Computed values

* NbWTe3Se, sheet: GGA-PBEsol mixing energy relative to isostructural NbWSe4 and NbWTe4 sheets 12.39 meV atom⁻¹
* Nb2W2Te3Se5, sheet: GGA-PBE (remark: doubtful: it includes the strain energy of another functional's geometry) mixing energy relative to isostructural NbWSe4 and NbWTe4 sheets 11.98 meV atom⁻¹
* NbWTe2Se2, 2D form: GGA-PBEsol mixing energy relative to isostructural NbWSe4 and NbWTe4 sheets 2.012 meV atom⁻¹